DFT results

Mo(110) with one threefold-site O atom per two top-layer Mo atoms (2×1 periodicity), surface Mo atom (bonded to O and 10 Mo, and to O of the adsorbate; 1.1 Å below the adsorbate-free surface's top heavy atom) beside intact adsorbed EtOH, coverage 0.89 × 10¹⁴ cm⁻²
functional: r2SCAN+rVV10
bond length Mo-O: 2.05 Å
shortest bond length Mo-Mo: 2.60 Å
longest bond length Mo-Mo: 3.18 Å
bond length Mo-O (to the adsorbate): 2.37 Å